Q: What does DFT (r2SCAN) give for AlGa4RhY [P4/mmm, #123]?
A: The maximum ρλ over the transport axes is 23.1 ×10⁻¹⁶ Ω m².

Q: What does DFT (r2SCAN) give for Rh2Pd3Pt2 [C2/m]?
A: The Rh–Rh nearest-neighbor distance is 2.70 angstrom, the closest Pd–Pt contact distance is 2.74 angstrom, the closest Rh–Pt contact distance is 2.74 angstrom and the Pd–Pd nearest-neighbor distance is 2.75 angstrom.

Q: What does r²SCAN+rVV10 give for ZnInGaTeS3 [P1]?
A: The ∂E_g/∂p is 62.1 meV/GPa, the calculated band gap volume deformation potential is -2.68 eV, the calculated change in the smallest direct energy gap per unit volumetric strain is -2.68 eV and the B is 43.1 GPa.

Q: What does DFT (r2SCAN) give for Al2IrCr [Fm-3m, #225]?
A: The unscreened free-electron (Drude) plasma energy is 3.85 eV, the first (lowest) plasmon energy is 20.91 eV, the percentage of solar radiation absorbed by an opaque slab is 54 %, the visible light transmittance of a 10 nm film is 37 % and the average interband dielectric loss factor ε″ over the 800–2500 nm band is 18.

Task: estimate the DFT (r2SCAN) result for BaMg9Pt2 [I41/amd].
Answer: density of states at the Fermi level with spin-orbit coupling 0.57 per eV per atom

Q: What does r²SCAN+U give for Mn3O10Se3 [C2/m, #12]?
A: The single-crystal elastic constant C11 is 49.9 GPa, the single-crystal elastic constant C12 is 32.4 GPa, the single-crystal elastic constant C13 is 20.7 GPa, the single-crystal elastic constant C22 is 118 GPa, the single-crystal elastic constant C23 is 47.7 GPa and the single-crystal elastic constant C33 is 82.8 GPa.

Q: What does r²SCAN+rVV10 give for Bi3Pd2Sr3 [Cmcm, #63]?
A: The imaginary part of the interband dielectric function at 0.5 eV is 21, the imaginary part of the interband dielectric function at 0.75 eV is 16, the imaginary part of the interband dielectric function at 1 eV is 14, the imaginary part of the interband dielectric function at 1.25 eV is 13, the imaginary part of the interband dielectric function at 1.5 eV is 14 and the imaginary part of the interband dielectric function at 2 eV is 12.

Task: estimate the DFT (r2SCAN) result for SrZnSi [P-6m2].
Answer: average Sr Bader charge 1.39 e, average Zn Bader charge -0.31 e and average Si Bader charge -1.08 e

Task: estimate the DFT (r2SCAN) result for AlFe5Hf2B2 [P4/mbm, #127].
Answer: average Bader volume per Hf atom 12.1 Å3, average Bader volume per Fe atom 13.1 Å3, average Bader volume per Al atom 8.2 Å3 and average Bader volume per B atom 8.9 Å3

Task: estimate the DFT (r2SCAN) result for Ga2Pd4MgSc [P4/mmm, #123].
Answer: number of electrons in occupied 3d states per Sc atom 1.7, occupied Sc 3d band center relative to the Fermi level -2.98 eV, number of electrons in occupied 4d states per Pd atom 9.4, occupied Pd 4d band center relative to the Fermi level -3.56 eV, number of electrons in occupied 4s states per Ga atom 1.2 and occupied Ga 4s band center relative to the Fermi level -7.06 eV

Q: What does DFT (r2SCAN) give for TaRh2Ge [I4/mmm, #139]?
A: The main component V_zz of the EFG tensor at Ge is 8.91 ×10²¹ V/m², the quadrupole asymmetry parameter for germanium is 0.00, the absolute value of the nuclear quadrupole coupling constant of germanium is 42.2 MHz and the highest-frequency Ge NQR line is 7.04 MHz.

Task: estimate the DFT (r2SCAN) result for Al7AgCa2 [P-4m2, #115].
Answer: average interband dielectric loss factor ε″ over the 800–2500 nm band 32